Simulation summary

r2SCAN ΔSCF on r2SCAN+rVV10 geometries predicts that a surface Mo atom (bonded to H and 10 Mo, and to C of the adsorbate; level with the adsorbate-free surface's top heavy atom; one of 3 alike) beside intact adsorbed (2,4-dimethylpentadienyl)(ethylcyclopentadienyl)ruthenium on pristine molybdenum (110) substrate (adsorbed at a surface density of 0.89 × 10¹⁴ per cm²) (remark: its lab check passed, but had no case like this; partly dissociated, with a bond stretched by over 18%) has a core-level Mo 3d5/2 binding energy (from the Fermi level, calibrated to one measured line) of 227.68 eV, a core-level Mo 3d5/2 binding-energy shift (relative to the substrate's own line) of -0.21 eV, an initial-state part of the Mo 3d5/2 shift (relative to the substrate's own line) of -0.12 eV and a final-state (screening) part of the Mo 3d5/2 shift (relative to the substrate's own line) of -0.09 eV.